First-principles data

PET-OMat-S (machine-learned potential) gives TiSiC2 [Cm] (-1.2% equibiaxial strain in (001)) an energy relative to the unstrained cell of 3.432 meV/atom and a mean in-plane stress, positive in tension of -3.904 GPa.